Simulation summary

## bare Pnma-NiSi(010) (shortest cell edge along b), C atom (bonded to O and Ni) of intact adsorbed Ni(CO)4, surface coverage 0.89 nm⁻²
PBEsol ΔSCF on r²SCAN+rVV10 geometries results
remark: its lab check passed, but had no case like this; the thin slab distorts; the surface is metastable, as it has a lower form; partly dissociated, with a bond stretched by over 18%; at best metastable, as a reacted form is lower
C 1s core-level binding energy relative to EF (calibrated against one experimental peak): 286.41 eV

## adsorbate-free Al(111), C atom (in C4H10Ga; bonded to 3 H and C; one of 2 alike) of reacted GaEt3 (split into C4H10Ga (on Al) and C2H5 (on Al)), surface coverage 0.91 nm⁻²
PBEsol ΔSCF on r²SCAN+rVV10 geometries results
remark: its lab check passed, but had no case like this; other products may be lower
C 1s core-level binding energy relative to EF (calibrated against one experimental peak): 284.74 eV

## Si₃N₄(0001) (β phase, NH₂: 6.0 nm⁻², NH: 6.0 nm⁻²), C atom (in a molecule with no bond to the surface; bonded to 3 H and N; one of 4 alike) of intact adsorbed Hf(NEtMe)4, surface coverage 0.67 nm⁻²
r²SCAN ΔSCF on r²SCAN+rVV10 geometries results
remark: its lab check passed, but had no case like this
C 1s core-level binding energy (CLBE, from the surface's pre-adsorption vacuum level, aligned to one measured peak): 289.62 eV

## fluorinated wurtzite ZnO(10-10), with 11.9 F per nm², C atom (in C5HF6O2; bonded to O and 2 C; one of 2 alike) of reacted hexafluoroacetylacetone (enol) (split into C5HF6O2 (on Zn) and H (on O)), coverage 0.75 per nm²
HSE06 ΔSCF on r²SCAN+rVV10 geometries results
remark: its lab check passed, but had no case like this; the surface is metastable, as it has a lower form; other products may be lower; less sure, as electrons probably drifted into a level that the hole pulls down
C 1s core-level binding energy (CLBE, from the surface's pre-adsorption vacuum level, aligned to one measured peak): 294.09 eV

## clean α-Al₂O₃(0001), C atom (bonded to 2 H, and to O and Al of the surface) of intact adsorbed CH2, surface coverage 0.73 nm⁻²
PBEsol ΔSCF on r²SCAN+rVV10 geometries results
C 1s core-level binding energy (CLBE, from the surface's pre-adsorption vacuum level, aligned to one measured peak): 289.81 eV

## pristine MgO(100), C atom (bonded to O and 2 C, and to O of the surface) of intact adsorbed hexafluoroacetylacetone (enol), surface coverage 0.71 nm⁻²
r²SCAN ΔSCF on r²SCAN+rVV10 geometries results
remark: its lab check passed, but had no case like this; at best metastable, as a reacted form is lower; a bond of the surface opens
C 1s core-level binding energy (CLBE, from the surface's pre-adsorption vacuum level, aligned to one measured peak): 293.10 eV

## α-cristobalite SiO2(101) with 4.9 single silanols per nm², C atom (in C9H17N2O3Ti; bonded to H, 2 C and Ti) of the adsorbed product of the step O-Ti(C5H5)(NMe2)2* + O3 → O-Ti(NMe2)2(C5H5O3)* (earlier: TiCp(NMe2)3 binds at O-H and loses NMe2 as HNMe2), coverage 0.61 per nm²
PBEsol ΔSCF on r²SCAN+rVV10 geometries results
remark: its lab check passed, but had no case like this; the product may have lower forms
C 1s core-level binding energy (CLBE, from the surface's pre-adsorption vacuum level, aligned to one measured peak): 289.53 eV

## bare Cu(111), C atom (bonded to H, 2 C and Ru; one of 5 alike) of intact adsorbed RuCpEt(CO)2, coverage 1.14 per nm²
r²SCAN ΔSCF on r²SCAN+rVV10 geometries results
remark: its lab check passed, but had no case like this; a charge-transfer final state, so the main line may lie higher
C 1s core-level binding energy relative to EF (calibrated against one experimental peak): 285.27 eV

## amorphous HfO2 with 6.7 OH per nm², C atom (in C4H12HfN2; bonded to 3 H and N; one of 4 alike) of the adsorbed product of the step O-H* + O-Hf(NMe2)3* → (O)2Hf(NMe2)2* + HNMe2 (earlier: Hf(NMe2)4 binds at O-H and loses NMe2 as HNMe2), coverage 0.84 per nm²
HSE06 ΔSCF on r²SCAN+rVV10 geometries results
remark: its lab check passed, but had no case like this; one small patch, and a learned potential made the glass; the product may have lower forms
C 1s core-level binding energy (CLBE, from the surface's pre-adsorption vacuum level, aligned to one measured peak): 289.67 eV

## adsorbate-free Ru(0001), C atom (bonded to H and 2 C, and to 3 Ru of the surface; one of 2 alike) of intact adsorbed NiCp2, surface coverage 0.99 nm⁻²
r²SCAN ΔSCF on r²SCAN+rVV10 geometries results
remark: its lab check passed, but had no case like this; partly dissociated, with a bond stretched by over 18%
C 1s core-level binding energy relative to EF (calibrated against one experimental peak): 284.64 eV

## bare Ta(110), C atom (in C4F2; bonded to C, and to 4 Ta of the surface) of reacted hexafluorobutadiene (split into 4 × F (on Ta) and C4F2 (on Ta)), coverage 0.81 per nm²
PBEsol ΔSCF on r²SCAN+rVV10 geometries results
remark: its lab check passed, but had no case like this; other products may be lower
C 1s core-level binding energy relative to EF (calibrated against one experimental peak): 283.31 eV

## bare Si(100) slab with p(2×2) dimer buckling, C atom (in C4H10N; bonded to 2 H, N and C; one of 2 alike) of reacted SiH2(NEt2)2 (split into C4H12NSi (on Si) and C4H10N (on Si)), surface coverage 0.42 nm⁻²
PBEsol ΔSCF on r²SCAN+rVV10 geometries results
remark: its lab check passed, but had no case like this; other products may be lower
C 1s core-level binding energy (CLBE, from the surface's pre-adsorption vacuum level, aligned to one measured peak): 290.46 eV

## Mo(110)-(2×1)-O (θ = 1/2, 3-fold hollow sites), C atom (in C4H10O3P; bonded to 3 H and C) of reacted BuPO3H2 (split into C4H10O3P (on Mo) and H (on O)), surface coverage 0.55 nm⁻²
r²SCAN ΔSCF on r²SCAN+rVV10 geometries results
remark: its lab check passed, but had no case like this; other products may be lower; the hole is probably overscreened in this small cell
C 1s core-level binding energy relative to EF (calibrated against one experimental peak): 284.99 eV

## (NH₂ + H)/AlN(101̄0) (one Al-NH₂ bond per top Al, one N-H bond per top N), C atom (in C3H10AlN2O; bonded to 3 H and C; one of 2 alike) of the adsorbed product of the step N-AlMe(OiPr)* + N2H4 → N-Al(OiPr)(NHNH2)* + CH4 (earlier: AlMe2(OiPr) monomer binds at N-H and loses Me as CH4), surface coverage 1.08 nm⁻²
HSE06 ΔSCF on r²SCAN+rVV10 geometries results
remark: its lab check passed, but had no case like this; the product may have lower forms
C 1s core-level binding energy (CLBE, from the surface's pre-adsorption vacuum level, aligned to one measured peak): 289.36 eV

## (0001) face of hexagonal-phase La₂O₃ after hydroxylation, with OH at an areal density of 10.0 nm⁻², C atom (in C5H7O2; bonded to H and 2 C) of reacted acetylacetone (enol) (split into C5H7O2 (on La) and H (on O)), surface coverage 0.83 nm⁻²
r²SCAN ΔSCF on r²SCAN+rVV10 geometries results
remark: its lab check passed, but had no case like this; one of several forms of this termination; the surface is metastable, as it has a lower form; other products may be lower; a little less sure, as it converged slowly
C 1s core-level binding energy (CLBE, from the surface's pre-adsorption vacuum level, aligned to one measured peak): 288.15 eV

## pristine TiN(100), C atom (bonded to 3 H and C) of intact adsorbed Si(nPr)(OMe)3, surface coverage 0.56 nm⁻²
PBEsol ΔSCF on r²SCAN+rVV10 geometries results
remark: its lab check passed, but had no case like this; the hole is probably overscreened in this small cell
C 1s core-level binding energy relative to EF (calibrated against one experimental peak): 286.11 eV

## adsorbate-free W(110), C atom (bonded to H and 2 C, and to 3 W of the surface) of intact adsorbed Pt(MeCp)Me3, surface coverage 0.88 nm⁻²
RPBE ΔSCF on r²SCAN+rVV10 geometries results
remark: its lab check passed, but had no case like this; partly dissociated, with a bond stretched by over 18%; at best metastable, as a reacted form is lower
C 1s core-level binding energy relative to EF (calibrated against one experimental peak): 284.58 eV

## hydroxylated m-ZrO₂(1̄11) at a bridging OH coverage of 4.5 nm⁻², C atom (bonded to 2 H and 2 C) of intact adsorbed Si(nPr)Cl3, surface coverage 0.75 nm⁻²
HSE06 ΔSCF on r²SCAN+rVV10 geometries results
remark: its lab check passed, but had no case like this; partly dissociated, with a bond stretched by over 18%; at best metastable, as a reacted form is lower; a bond of the surface opens
C 1s core-level binding energy (CLBE, from the surface's pre-adsorption vacuum level, aligned to one measured peak): 289.24 eV

## non-crystalline Si₂N₂O with 1.7 NH₂, 3.4 OH and 3.4 NH terminations per nm², C atom (in C2HF3O2; bonded to 2 O and C, and to N of the surface) of reacted CF3COOH (inserted into a surface Si-N bond), surface coverage 0.85 nm⁻²
PBEsol ΔSCF on r²SCAN+rVV10 geometries results
remark: its lab check passed, but had no case like this; one small patch, and a learned potential made the glass; the surface is metastable, as it has a lower form; other products may be lower
C 1s core-level binding energy (CLBE, from the surface's pre-adsorption vacuum level, aligned to one measured peak): 294.63 eV

## adsorbate-free Co(0001), C atom (in CH3; bonded to 3 H, and to 3 Co of the surface; one of 3 alike) of the adsorbed product of the step AlMe* → Al* + Me* (earlier: AlMe3 monomer dissociates at its bond to Me, then the fragment gives Me to the face), surface coverage 1.19 nm⁻²
PBEsol ΔSCF on r²SCAN+rVV10 geometries results
remark: its lab check passed, but had no case like this; the product may have lower forms
C 1s core-level binding energy relative to EF (calibrated against one experimental peak): 284.02 eV

## amorphous Ta2O5 with 4.7 OH per nm², C atom (in C4H12N2Ti; bonded to 3 H and N; one of 4 alike) of the adsorbed product of the step O-H* + O-Ti(NMe2)3* → (O)2Ti(NMe2)2* + HNMe2 (earlier: Ti(NMe2)4 binds at O-H and loses NMe2 as HNMe2), coverage 0.79 per nm²
r²SCAN ΔSCF on r²SCAN+rVV10 geometries results
remark: its lab check passed, but had no case like this; one small patch, and a learned potential made the glass; the surface is metastable, as it has a lower form; the product may have lower forms
C 1s core-level binding energy (CLBE, from the surface's pre-adsorption vacuum level, aligned to one measured peak): 289.99 eV

## pristine GaAs(110), C atom (bonded to 3 H and N; one of 6 alike) of intact adsorbed ZrCp(NMe2)3, surface coverage 0.74 nm⁻²
r²SCAN ΔSCF on r²SCAN+rVV10 geometries results
remark: its lab check passed, but had no case like this
C 1s core-level binding energy (CLBE, from the surface's pre-adsorption vacuum level, aligned to one measured peak): 290.62 eV

## hydroxylated anatase TiO₂(001) at a terminal OH coverage of 4.7 nm⁻², C atom (in C4H13N2Si; bonded to 3 H and N; 2.2 Å above the adsorbate-free surface's top heavy atom) of the adsorbed product of the step O-H* + SiH(NMe2)3 → O-SiH(NMe2)2* + HNMe2, surface coverage 0.78 nm⁻²
PBEsol ΔSCF on r²SCAN+rVV10 geometries results
remark: its lab check passed, but had no case like this; the real surface's full reconstruction is left out; the product may have lower forms
C 1s core-level binding energy (CLBE, from the surface's pre-adsorption vacuum level, aligned to one measured peak): 290.72 eV

## gaseous dicobalt octacarbonyl (Co2(CO)8), C atom (bonded to O and 2 Co; one of 2 alike), isolated, in vacuum
HSE06 ΔSCF on r²SCAN+rVV10 geometries results
C 1s BE (vs. E_vac, one-point calibration to experiment): 293.37 eV
C 1s BE shift from C with 4 bonded H neighbors in CH₄ vapor: 2.53 eV

## hydroxylated rutile SnO₂(110) with 4.7 terminal and 4.7 bridging OH per nm², C atom (in C2H3O2; bonded to 3 H and C) of the adsorbed product of the step OH* + AcOH → OAc* + H2O, surface coverage 0.78 nm⁻²
PBEsol ΔSCF on r²SCAN+rVV10 geometries results
remark: its lab check passed, but had no case like this; the product may have lower forms
C 1s core-level binding energy (CLBE, from the surface's pre-adsorption vacuum level, aligned to one measured peak): 290.15 eV

## (111) facet of Y₂O₃ in the bixbyite structure, hydroxylated to 3.1 bridging OH per nm², C atom (in C2H5S; bonded to 3 H and C) of reacted EtSH (split into C2H5S (on Y) and H (on O)), surface coverage 0.52 nm⁻²
r²SCAN ΔSCF on r²SCAN+rVV10 geometries results
remark: its lab check passed, but had no case like this; other products may be lower
C 1s core-level binding energy (CLBE, from the surface's pre-adsorption vacuum level, aligned to one measured peak): 289.12 eV

## adsorbate-free Rh(111), C atom (bonded to 3 H and C) of intact adsorbed HNEtMe, surface coverage 1.01 nm⁻²
RPBE ΔSCF on r²SCAN+rVV10 geometries results
remark: its lab check passed, but had no case like this
C 1s core-level binding energy relative to EF (calibrated against one experimental peak): 284.63 eV

## bare Pd(111), C atom (in CO; bonded to O, and to 3 Pd of the surface) of the adsorbed product of the step CoCp(CO)2 → Co(C5H5)(CO)* + CO*, coverage 0.95 per nm²
RPBE ΔSCF on r²SCAN+rVV10 geometries results
remark: its lab check passed, but had no case like this; may be in another magnetic state; the product may have lower forms
C 1s core-level binding energy relative to EF (calibrated against one experimental peak): 285.54 eV